Computed values

Q: What does r²SCAN+rVV10//rev-vdW-DF2 give for the reaction PF* → F* + P* on Mo/N-terminated β-Mo2N(001) (remark: not checked against measurements)?
A: The reaction energy (each species adsorbed separately) is -1.37 eV.